HSE06 run on ZnTiMg (P4/nmm), fixed MgHfZn cell finished: calculated VBM–CBM gap = 0.0 eV